Relaxed structures from a DFT study of EtOH adsorbed on GaN(0001), with H on three in four of the top Ga atoms

They can include metastable forms and reference structures, such as a clean host or a free molecule. Learned potentials proposed many of the starting structures, and made any amorphous part.

A slab (C2Ga48H24N48O), relaxed in r2SCAN+rVV10 with the first 57 atoms held:
123
Lattice="11.0056 0 0 -5.5028 9.5311 0 0 0 32" pbc="T T F"
H 1.828 0.011 5
H -0.904 1.589 5
H 1.828 3.166 5
H 7.331 3.188 5
H 4.598 4.766 5
H 7.331 6.343 5
H 1.828 6.365 5
H -0.904 7.943 5
H 1.828 9.52 5
N 7.339 0.003 6.02
N 4.586 1.589 5.953
N 10.085 1.589 6.02
N 1.836 3.18 6.02
N 7.339 3.174 6.02
N -0.917 4.766 5.953
N 4.582 4.766 6.02
N -3.667 6.357 6.02
N 1.836 6.351 6.02
N -0.921 7.943 6.02
N 4.586 7.943 5.953
N -3.667 9.528 6.02
Ga 3.708 0.068 6.603
Ga 0.917 1.589 6.64
Ga 6.341 1.589 6.603
Ga 3.708 3.109 6.603
Ga -1.795 3.245 6.603
Ga 0.839 4.766 6.603
Ga 6.42 4.766 6.64
Ga -1.795 6.286 6.603
Ga 3.708 6.422 6.603
Ga 0.917 7.943 6.64
Ga 6.341 7.943 6.603
Ga 3.708 9.463 6.603
N 3.668 0 8.559
N 9.171 0 8.559
N 0.917 1.589 8.559
N 6.42 1.589 8.559
N -1.834 3.177 8.559
N 3.668 3.177 8.559
N 0.917 4.766 8.559
N 6.42 4.766 8.559
N -1.834 6.354 8.559
N 3.668 6.354 8.559
N -4.586 7.943 8.559
N 0.917 7.943 8.559
Ga 1.834 0 9.197
Ga 7.337 0 9.197
Ga -0.917 1.589 9.197
Ga 4.586 1.589 9.197
Ga 1.834 3.177 9.197
Ga 7.337 3.177 9.197
Ga -0.917 4.766 9.197
Ga 4.586 4.766 9.197
Ga -3.668 6.354 9.197
Ga 1.834 6.354 9.197
Ga -0.917 7.943 9.197
Ga 4.586 7.943 9.197
N 1.831 0.008 11.131
N -0.909 1.589 11.133
N 4.586 1.59 11.148
N 1.839 3.17 11.137
N 7.331 3.18 11.134
N 4.591 4.76 11.136
N 7.335 6.347 11.133
N 1.83 6.36 11.133
N -0.911 7.946 11.134
N 1.828 9.53 11.134
N -0.916 4.766 11.166
N 4.584 7.943 11.164
Ga 9.154 0.026 11.772
Ga 0.92 1.59 11.824
Ga 6.426 1.59 11.796
Ga 3.667 3.181 11.804
Ga 9.154 3.151 11.771
Ga 0.95 4.761 11.774
Ga 6.419 4.763 11.82
Ga 3.655 6.326 11.77
Ga -1.846 6.381 11.771
Ga -4.556 7.945 11.769
Ga 0.918 7.946 11.818
Ga -1.841 9.527 11.784
N 9.161 0.023 13.735
N 0.919 1.59 13.739
N 6.437 1.591 13.736
N 9.163 3.155 13.732
N 0.946 4.766 13.736
N 6.422 4.767 13.733
N 3.65 6.336 13.731
N -1.845 6.372 13.741
N -4.564 7.936 13.728
N 0.918 7.945 13.734
N -1.85 9.518 13.716
N 3.667 3.188 13.752
Ga -0.912 4.761 14.002
Ga 4.584 7.943 13.999
Ga 4.587 1.582 14.221
Ga -0.904 7.954 14.432
Ga 1.827 0.014 14.468
Ga -0.889 1.589 14.487
Ga 1.835 3.156 14.489
Ga 7.325 3.19 14.47
Ga 4.604 4.766 14.47
Ga 7.32 6.331 14.486
Ga 1.821 6.376 14.485
Ga 1.821 9.524 14.475
H 10.077 1.591 16.038
H 1.826 3.192 16.041
H 7.358 3.191 16.023
H 4.587 4.816 16.024
H -3.66 6.365 16.036
H 1.826 6.357 16.036
H -0.936 8.041 16.008
H -3.683 9.486 16.021
H 1.833 9.525 16.031
O 4.458 1.239 16.181
H 4.407 0.273 16.336
H 4.923 2.976 17.131
C 4.954 1.917 17.378
H 5.993 1.615 17.526
H 3.04 1.881 18.351
C 4.068 1.575 18.544
H 4.084 0.502 18.75
H 4.427 2.091 19.436

A slab (C2Ga48H24N48O), relaxed in r2SCAN+rVV10 with the first 57 atoms held:
123
Lattice="11.0056 0 0 -5.5028 9.5311 0 0 0 32" pbc="T T F"
H 1.828 0.011 5
H -0.904 1.589 5
H 1.828 3.166 5
H 7.331 3.188 5
H 4.598 4.766 5
H 7.331 6.343 5
H 1.828 6.365 5
H -0.904 7.943 5
H 1.828 9.52 5
N 7.339 0.003 6.02
N 4.586 1.589 5.953
N 10.085 1.589 6.02
N 1.836 3.18 6.02
N 7.339 3.174 6.02
N -0.917 4.766 5.953
N 4.582 4.766 6.02
N -3.667 6.357 6.02
N 1.836 6.351 6.02
N -0.921 7.943 6.02
N 4.586 7.943 5.953
N -3.667 9.528 6.02
Ga 3.708 0.068 6.603
Ga 0.917 1.589 6.64
Ga 6.341 1.589 6.603
Ga 3.708 3.109 6.603
Ga -1.795 3.245 6.603
Ga 0.839 4.766 6.603
Ga 6.42 4.766 6.64
Ga -1.795 6.286 6.603
Ga 3.708 6.422 6.603
Ga 0.917 7.943 6.64
Ga 6.341 7.943 6.603
Ga 3.708 9.463 6.603
N 3.668 0 8.559
N 9.171 0 8.559
N 0.917 1.589 8.559
N 6.42 1.589 8.559
N -1.834 3.177 8.559
N 3.668 3.177 8.559
N 0.917 4.766 8.559
N 6.42 4.766 8.559
N -1.834 6.354 8.559
N 3.668 6.354 8.559
N -4.586 7.943 8.559
N 0.917 7.943 8.559
Ga 1.834 0 9.197
Ga 7.337 0 9.197
Ga -0.917 1.589 9.197
Ga 4.586 1.589 9.197
Ga 1.834 3.177 9.197
Ga 7.337 3.177 9.197
Ga -0.917 4.766 9.197
Ga 4.586 4.766 9.197
Ga -3.668 6.354 9.197
Ga 1.834 6.354 9.197
Ga -0.917 7.943 9.197
Ga 4.586 7.943 9.197
N 1.829 0.006 11.133
N -0.912 1.592 11.134
N 1.827 3.176 11.134
N 7.334 3.185 11.131
N -0.917 4.767 11.148
N 4.593 4.766 11.133
N -3.664 6.347 11.137
N 1.827 6.357 11.134
N -0.913 7.937 11.136
N 1.832 9.524 11.133
N 4.584 1.589 11.164
N 4.586 7.943 11.166
Ga 9.159 0.027 11.771
Ga 0.917 1.592 11.818
Ga 6.449 1.591 11.769
Ga 3.65 3.204 11.772
Ga 9.164 3.173 11.784
Ga 0.923 4.767 11.796
Ga 6.423 4.767 11.824
Ga 3.65 6.328 11.771
Ga -1.836 6.359 11.804
Ga -4.553 7.939 11.774
Ga 0.916 7.94 11.82
Ga -1.849 9.504 11.769
N 9.16 0.018 13.741
N 0.917 1.591 13.734
N 6.44 1.582 13.728
N 3.657 3.2 13.735
N 9.155 3.164 13.715
N 0.933 4.767 13.735
N 6.421 4.767 13.739
N 3.659 6.332 13.733
N -4.558 7.943 13.736
N 0.918 7.944 13.733
N -1.853 9.514 13.73
N -1.836 6.365 13.752
Ga 4.583 1.589 13.999
Ga 4.59 7.938 14.002
Ga -0.917 4.76 14.22
Ga -0.904 1.6 14.432
Ga 1.82 0.023 14.485
Ga 1.82 3.171 14.475
Ga 7.329 3.191 14.468
Ga 4.613 4.766 14.488
Ga 7.337 6.333 14.488
Ga 1.82 6.367 14.471
Ga -0.899 7.944 14.469
Ga 1.816 9.508 14.486
H 1.826 0.002 16.036
H 7.345 0.011 16.036
H -0.937 1.687 16.008
H 7.32 3.132 16.021
H 1.832 3.172 16.031
H 4.574 4.768 16.038
H -3.678 6.369 16.041
H 1.848 6.364 16.025
H -0.918 7.996 16.023
O -1.045 4.415 16.179
H -1.097 3.451 16.339
H -0.606 6.163 17.122
C -0.594 5.108 17.386
H 0.435 4.8 17.58
H -2.547 5.103 18.278
C -1.531 4.79 18.52
H -1.534 3.721 18.742
H -1.205 5.318 19.417

A slab (C2Ga48H24N48O), relaxed in r2SCAN+rVV10 with the first 57 atoms held:
123
Lattice="11.0056 0 0 -5.5028 9.5311 0 0 0 32" pbc="T T F"
H 1.828 0.011 5
H -0.904 1.589 5
H 1.828 3.166 5
H 7.331 3.188 5
H 4.598 4.766 5
H 7.331 6.343 5
H 1.828 6.365 5
H -0.904 7.943 5
H 1.828 9.52 5
N 7.339 0.003 6.02
N 4.586 1.589 5.953
N 10.085 1.589 6.02
N 1.836 3.18 6.02
N 7.339 3.174 6.02
N -0.917 4.766 5.953
N 4.582 4.766 6.02
N -3.667 6.357 6.02
N 1.836 6.351 6.02
N -0.921 7.943 6.02
N 4.586 7.943 5.953
N -3.667 9.528 6.02
Ga 3.708 0.068 6.603
Ga 0.917 1.589 6.64
Ga 6.341 1.589 6.603
Ga 3.708 3.109 6.603
Ga -1.795 3.245 6.603
Ga 0.839 4.766 6.603
Ga 6.42 4.766 6.64
Ga -1.795 6.286 6.603
Ga 3.708 6.422 6.603
Ga 0.917 7.943 6.64
Ga 6.341 7.943 6.603
Ga 3.708 9.463 6.603
N 3.668 0 8.559
N 9.171 0 8.559
N 0.917 1.589 8.559
N 6.42 1.589 8.559
N -1.834 3.177 8.559
N 3.668 3.177 8.559
N 0.917 4.766 8.559
N 6.42 4.766 8.559
N -1.834 6.354 8.559
N 3.668 6.354 8.559
N -4.586 7.943 8.559
N 0.917 7.943 8.559
Ga 1.834 0 9.197
Ga 7.337 0 9.197
Ga -0.917 1.589 9.197
Ga 4.586 1.589 9.197
Ga 1.834 3.177 9.197
Ga 7.337 3.177 9.197
Ga -0.917 4.766 9.197
Ga 4.586 4.766 9.197
Ga -3.668 6.354 9.197
Ga 1.834 6.354 9.197
Ga -0.917 7.943 9.197
Ga 4.586 7.943 9.197
N 1.829 0.006 11.132
N -0.911 1.592 11.133
N 1.827 3.175 11.134
N 7.334 3.185 11.132
N -0.917 4.768 11.148
N 4.594 4.768 11.133
N -3.664 6.347 11.137
N 1.827 6.356 11.134
N -0.912 7.937 11.136
N 1.832 9.525 11.134
N 4.585 1.589 11.163
N 4.586 7.942 11.167
Ga 9.159 0.027 11.771
Ga 0.917 1.592 11.818
Ga 6.45 1.591 11.77
Ga 3.651 3.204 11.77
Ga 9.165 3.173 11.784
Ga 0.923 4.765 11.797
Ga 6.423 4.767 11.824
Ga 3.649 6.328 11.774
Ga -1.835 6.359 11.804
Ga -4.554 7.939 11.774
Ga 0.916 7.94 11.82
Ga -1.849 9.505 11.768
N 9.16 0.018 13.741
N 0.917 1.59 13.733
N 6.442 1.584 13.732
N 3.66 3.202 13.73
N 9.157 3.164 13.714
N 0.931 4.763 13.736
N 6.421 4.768 13.738
N 3.654 6.332 13.738
N -4.56 7.943 13.736
N 0.919 7.944 13.733
N -1.854 9.517 13.728
N -1.835 6.368 13.754
Ga 4.584 1.591 13.998
Ga 4.588 7.938 14.003
Ga -0.919 4.76 14.223
Ga -0.903 1.6 14.434
Ga 1.819 0.023 14.484
Ga 1.824 3.168 14.476
Ga 7.333 3.194 14.467
Ga 4.613 4.765 14.487
Ga 7.336 6.335 14.485
Ga 1.814 6.363 14.476
Ga -0.898 7.95 14.467
Ga 1.818 9.508 14.486
H 7.348 0.009 16.037
H -0.94 1.68 16.008
H 1.865 3.151 16.027
H 7.341 3.151 16.023
H 4.575 4.763 16.038
H 1.815 6.357 16.032
H 7.329 6.364 16.039
H -0.912 8.02 16.02
H -3.676 9.53 16.035
O -0.981 4.418 16.184
H -1.104 3.466 16.37
H -0.755 6.219 17.1
C -0.978 5.202 17.416
H -1.993 5.173 17.817
H 1.047 4.708 17.937
C 0.049 4.661 18.373
H -0.169 3.625 18.644
H 0.037 5.256 19.288
